Computed values

* amorphous In2O3 (a-In2O3), O atom (bonded to 3 In; 2.33 Å from the defect) at interstitial H (charge +1; as a hydroxyl; nearest metals In at 2.7 Å, In at 2.7 Å, In at 2.7 Å, In at 2.8 Å and In at 2.9 Å): HSE06 on r2SCAN geometries (remark: such values missed their lab check; a learned potential made the glass) C_Q (e²qQ/h) of ¹⁷O 5.43 MHz
* IGZO (space group #10), N_i defect, cation-ordered cell, M = 1 μB at charge +2, M = 2 μB at charge +1, metastable structure in charge state +2: HISS + one-dimensional multiphonon theory with HSE06 coupling (remark: one charge is never the lowest (negative U); the carrier changes its orbital on the way; from an extrapolated curve; other routes probably dominate; such values missed their lab check badly, and real capture can be far faster) hole capture cross-section σ_p at 300 K via direct multiphonon emission, defect charge q = +1 before capture 1.5e-21 cm²
* (110) facet of CoAl, Al/Co-terminated, with adsorbed CH3, slab area 0.91 × 10⁻¹⁴ cm² per cell: rev-vdW-DF2 (remark: not checked against measurements; a forced packing, past saturation; the program warned about an electronic state) ΔE_ads per adsorbate (mean, 12.1 nm^-2, negative = exothermic) -1.36 eV
* gaseous LuCl, name: lutetium monochloride: ωB97X-D3(BJ) Lu-Cl internuclear distance 2.370 Å
* gas-phase ion-pair formation e⁻ + ZnEtF → ZnF⁻ + C2H5⁺ + e⁻: B2GP-PLYP-D3(BJ)//ωB97X-D3(BJ) (remark: not checked against measurements) thermochemical threshold E_th(0 K) 9.13 eV
* electron-impact dissociative attachment of XeF3 gas forming XeF2 and F⁻: B2GP-PLYP-D3(BJ)//ωB97X-D3(BJ) (remark: not checked against measurements) thermochemical threshold E_th(0 K) -3.37 eV
* wurtzite GaN (space group P63mc), Si on Ga's site next to a vacancy of Ga, charge -1, spin 1/2, about C1 symmetry, nucleus: N with 3 Ga at 1.92 to 1.93 Å, with the most spin: HSE06 integrated p spin density inside the atomic PAW sphere 0.544 electrons
* interstitial Ga inside the layer of free-standing monolayer GaTe: r2SCAN+rVV10 thermodynamically stable charge state with the Fermi level at mid-gap 1 e